First-principles data

Within rev-vdW-DF2, the surface step Ru(CH3C(CH)C(CH2)CH3)(CO)3* → Ru(CO)3* + CH3C(CH)C(CH2)CH3* on the Ru(10-15) surface (remark: this method puts whole depositions too far uphill) is found to have a reaction energy (each species adsorbed separately) of -0.06 eV.

Within r2SCAN+rVV10, the reaction O-H* + SiMe2(nOct)(NMe2) → O-SiMe2(nOct)* + HNMe2 (SiMe2(nOct)(NMe2) = (dimethylamino)dimethyl(octyl)silane) on model SiOCH: methylated a-SiO2, 2.8 Si-CH3 nm⁻², 1.4 OH nm⁻² (supercell area of 2.90 nm²) (remark: not checked against measurements; one patch of a glass that a learned potential made; the slab may have a lower form) is found to have a reaction energy (from the separated reactants to the adsorbed products) of -1.56 eV, a reaction energy (from the separated reactants to the separated products) of -1.20 eV and a desorption energy of the gaseous product of 0.36 eV.

the reaction SiH3SiHSiH3* → SiH3SiH* + SiH3* on Mo/Si-terminated tetragonal MoSi2(110) was studied in optB88-vdW//rev-vdW-DF2 (remark: not checked against measurements; an adsorbate has partly split), where its reaction energy (each species adsorbed separately) equals -0.01 eV.

The etch step (*Si)SiF3 + H2O(g) → *SiH + SiF3(OH)(g) (H2O breaking the last Si-Si back bond; once the site has reacted with 2 HF) on Si(110), with one H on each top Si atom (1.25 nm² cell) was studied in HSE06-D3(BJ)//r2SCAN+rVV10 with a ωB97M-V cluster correction (remark: not checked against measurements; may include the relief of strain in an etched pit), where its reaction energy (from the separated reactants to the separated products) equals -2.27 eV, its reaction energy (from the separated reactants to the adsorbed products, before desorption) equals -2.60 eV and its desorption energy of the gaseous product equals 0.33 eV.

SiH3SiH(ads) → SiH3(ads) + SiH(ads) on δ-Ni2Si(100) with Ni termination, axes b < a < c was studied in optB88-vdW//rev-vdW-DF2 (remark: not checked against measurements), where its reaction energy (each species adsorbed separately) equals -0.54 eV.

the surface reaction Al(CH3CH(CH2)CH3)Cl(ads) → Al(CH3CH(CH2)CH3)(ads) + Cl(ads) on IrAl(110) with Al/Ir termination was studied in RPBE//rev-vdW-DF2 (remark: this method puts whole depositions too far uphill), where its reaction energy (each species adsorbed separately) equals 0.10 eV.

Within RPBE//rev-vdW-DF2, the elementary step CH3OH* → CH2OH* + H* on Br-covered Mo(110) with 6.2 preadsorbed Br atoms per nm² (A = 1.12 nm²) (remark: not checked against measurements) is found to have a reaction energy (each species adsorbed separately) of 0.28 eV.

the step from cyclo[CCH(O)CH2CH2CHCHCH2CH2]* and O* (initial state) to cyclo[CCH(O)CH2CH2CCHCH2CH2]* and OH* (final state) on the Ir(111) facet was studied in r2SCAN+rVV10//rev-vdW-DF2 (remark: not checked against measurements), where its reaction energy (each species adsorbed separately) equals -0.27 eV.

the reaction SiCl* + H* → HCl* + Si* on Co/Si-terminated CoSi(100) precovered with 16.2 Si per nm² (A = 1.17 nm²) was studied in r2SCAN+rVV10//rev-vdW-DF2 (remark: not checked against measurements; the surface itself rearranges; the layer rearranges into a lower form than its reference; an adsorbed state may be short-lived; the layer is metastable; the slab's lower magnetic state isn't used), where its reaction energy (each species adsorbed separately) equals 1.73 eV.

SiCl2OCH(CH3)2* dissociation into SiClOCH(CH3)2* and Cl* on the Si-terminated C49-TiSi2(021) surface (a < c < b) was studied in RPBE//rev-vdW-DF2 (remark: not checked against measurements), where its reaction energy (each species adsorbed separately) equals -0.50 eV.

the reaction CH3F* → CH3* + F* on Ru/Si-terminated CsCl-type RuSi(110) was studied in r2SCAN+rVV10//rev-vdW-DF2 (remark: not checked against measurements), where its reaction energy (each species adsorbed separately) equals -1.07 eV.

Within ωB97M-V//r2SCAN+rVV10, the reaction H2O(g) → OH* + H* (dissociative adsorption; OH goes to the Al atom and H to the N atom) at two bonded surface atoms (bare Al and bare N) on clean (10-10)-oriented AlN surface (surface supercell of 1.23 nm²) (remark: not checked against measurements) is found to have a reaction energy (from the separated reactants to the product) of -3.16 eV.

the surface reaction CH2NH_ads → CHNH_ads + H_ads on single-crystal Cu(111) was studied in rev-vdW-DF2 (remark: not checked against measurements), where its reaction energy (each species adsorbed separately) equals 0.47 eV.

Within r2SCAN+rVV10, the reaction Si-CH3 + HBr → Si-Br + CH4 of one molecule with one Si-CH3 bond in methylated silica glass (SiCOH) with three Si atoms for every two methyl groups (simulation cell Si27C18O45H54) (minimum from a search over such bonds) (remark: this method missed its lab check on reaction energies; the glass is a bond-switching model) is found to have a reaction energy (from the free gas and the empty glass, with the by-product removed to the gas, negative if favourable) of -1.10 eV.

SiHF3* → SiF3* + H* on the Si-terminated CoSi2(111) surface was studied in r2SCAN+rVV10//rev-vdW-DF2 (remark: not checked against measurements), where its reaction energy (each species adsorbed separately) equals -1.25 eV.

Within rev-vdW-DF2, the surface reaction Al(CH3CH(CH2)CH3)I2(ads) → AlI2(ads) + CH3CH(CH2)CH3(ads) on the Al termination of Al3Ti(110) (remark: this method puts whole depositions too far uphill; an adsorbate has partly split) is found to have a reaction energy (each species adsorbed separately) of 0.23 eV.